NH3(ads) → NH2(ads) + H(ads) on Me-amd-precovered (2.4 nm⁻²) Ru(10-15), 1.69 nm² cell, Me-amd: N,N'-dimethylacetamidinate
functional: r²SCAN+rVV10//rev-vdW-DF2
remark: the same calculation in rev-vdW-DF2 missed its lab check on clean surfaces' barriers; any barrier to entering the layer is left out
energy of the transition state relative to the gas-phase reactant: 0.13 eV